{"formula": "Pb2Cd3SeTe4", "sg": "I4mm, no. 107", "case": "at 3 GPa", "xc": "PBEsol", "volume [Å³ per atom]": 27.3}
{"formula": "TiCo8", "sg": "I4/mmm", "xc": "MEAM (force field)", "volume [Å³ per atom]": 11.3}
{"formula": "Sr2NCl", "sg": "R-3m, no. 166", "case": "on the lattice of Ca2NCl", "xc": "PET-OMat-S (machine-learned potential)", "remark": "without LO-TO splitting", "highest zone-center phonon [cm⁻¹]": 439}
{"formula": "AgSnBi", "sg": "F-43m", "xc": "HSE06", "remark": "doubtful: the k-mesh, or the interpolation on it, may be too coarse", "density of states within about 0.4 eV of the Fermi level [states/eV per atom]": 0.405}
{"formula": "Ti2TaCu6", "sg": "P6/mmm, no. 191", "case": "at 1.5 GPa", "xc": "TM", "density of states within about 0.2 eV of the Fermi level [states/eV per atom]": 0.485}
{"formula": "MnFe6Pt", "sg": "Pmm2, no. 25", "xc": "PBEsol", "density of states within about 0.2 eV of the Fermi level [states/eV per atom]": 1.000, "spin polarisation near the Fermi level [%]": 20.63, "largest spin moment on one atom [μB]": 2.651}
{"formula": "Eu2H3Cl", "sg": "P-3m1, no. 164", "case": "+2.4% biaxial strain in the (0001) plane", "xc": "r²SCAN", "volume [Å³ per atom]": 16.3}
{"formula": "Pb2Sc2S3Po2", "sg": "P-3m1, no. 164", "xc": "r²SCAN+rVV10", "remark": "without LO-TO splitting", "highest zone-center phonon [cm⁻¹]": 302}